Computed values

compound & symmetry & theory & remark & formation energy referenced to the I4/m phases of YSc$_{4}$N$_{5}$ and YAl$_{4}$N$_{5}$ [meV atom⁻¹] \\
\hline
monoclinic YScAl$_{3}$N$_{5}$ & Cm & SevenNet-0 (machine-learned potential) & doubtful: the cell and its end members may not have kept one structure & 10.00 \\